{"compound": "ilmenite-type CuVO3", "space_group": "R-3", "method": "r²SCAN", "mean atomic volume [A^3/atom]": 9.9}
{"compound": "intermetallic NdAuAl", "space_group": "Pnma", "method": "r²SCAN", "average formation energy E_f for a vacancy set [eV]": 1.41}
{"compound": "KCrUO6(NO3)", "space_group": "P21/c", "method": "r²SCAN", "crystal density [g/cc]": 3.82, "energy relative to the most stable decomposition products [meV per atom]": -26, "energy of cohesion [eV per atom]": 5.05}
{"compound": "radium scandium oxide Ra2Sc2O5", "space_group": "Pbam", "system": "(010)-oriented surface", "method": "r²SCAN", "surface energy γ [J/m2]": 0.45}
{"compound": "radium calcium titanium oxide RaCa3Ti4O12", "space_group": "I4mm", "method": "r2SCAN+rVV10", "mean atomic volume [A^3/atom]": 12.4}
{"compound": "ordered Mg0.25Zn0.75S", "space_group": "P-43m", "system": "Ge-on-S substitution", "method": "the study of a defect (r2SCAN, against HSE06's band edges)", "ΔEf of the defect at midgap under optimal growth conditions for its formation [eV]": 2.74}
{"compound": "bismuth tin oxide Bi12SnO20", "space_group": "I23", "method": "r²SCAN", "crystal density [g/cc]": 9.06, "energy relative to the most stable decomposition products [meV per atom]": 16, "energy of cohesion [eV per atom]": 3.98}
{"compound": "alpha-MnMoO4", "space_group": "C2/m", "system": "(110) surface", "method": "r2SCAN+rVV10", "χ (semilocal DFT) [eV]": 3.42, "ionization potential (semilocal DFT) [eV]": 5.22}
{"compound": "silver copper sulfide AgCuS", "space_group": "Cmcm", "method": "HSEsol", "magnetic moment [Bohr magnetons per atom]": 0.00}
{"compound": "Bi2TeS2", "space_group": "R3m", "method": "HSE", "calculated VBM–CBM gap [eV]": 1.21}
{"compound": "sodium barium indium oxide NaBa2InO4", "space_group": "P4/mmm", "method": "r²SCAN", "mean atomic volume [A^3/atom]": 19.5}
{"compound": "La5PtSe4", "space_group": "I4/mmm", "method": "HSE", "magnetic moment [Bohr magnetons per atom]": 0.00}
{"compound": "intermetallic YPaRh2", "space_group": "P21/m", "method": "r²SCAN", "crystal density [g/cc]": 10.20, "energy relative to the most stable decomposition products [meV per atom]": -25, "energy of cohesion [eV per atom]": 6.27, "D(EF) [per eV per atom]": 0.62}
{"compound": "MgZnS2", "space_group": "P-4m2", "system": "interstitial Cu", "method": "a hydrogen-like model (on r2SCAN's band mass)", "remark": "a hydrogen-like estimate", "donor ionisation energy EC − ED calculated with HSE06 [eV]": 0.06, "HSE06 trap depth of the deepest defect level, relative to the nearest band edge [eV]": 0.06}
{"compound": "KLuO2", "space_group": "R-3m", "method": "r2SCAN+rVV10", "mean atomic volume [A^3/atom]": 15.0}
{"compound": "CsSbTeO6", "space_group": "Imma", "system": "(011)-oriented surface", "method": "r²SCAN", "VBM depth below vacuum [eV]": 4.14}
{"compound": "cesium tin phosphide Cs2SnP2", "space_group": "Ibam", "method": "r2SCAN+rVV10", "ΔEf [eV per atom]": -0.53}
{"compound": "Ag2CdSnSeS3", "space_group": "Cm", "system": "(010) surface", "method": "r²SCAN", "remark": "perhaps lowered by a distortion", "surface energy γ [J/m2]": 0.44}
{"compound": "strontium magnesium arsenide SrMg2As2", "space_group": "P-3m1", "method": "r2SCAN+rVV10", "ΔEf [eV per atom]": -1.16}
{"compound": "FeB-type HfB", "method": "RPBE", "remark": "−0.95 eV on another face", "difference in adsorption energy (H minus CH3) calculated with the RPBE functional [eV]": -0.70}
{"compound": "SrNi4O8", "space_group": "R-3m", "system": "(01-12) surface", "method": "r2SCAN+U", "surface energy γ [J/m2]": 0.84}
{"compound": "intermetallic Li2Cu3Ga", "space_group": "R-3m", "method": "GGA-PBEsol", "bulk modulus [GPa]": 83}
{"compound": "MoBe3Cd4Sn8P16", "space_group": "I-4", "method": "r²SCAN", "mean atomic volume [A^3/atom]": 23.0}
{"compound": "Ra2HoAsO6", "space_group": "Fm-3m", "method": "r²SCAN", "remark": "4f moments left out", "magnetic moment [Bohr magnetons per atom]": 0.00}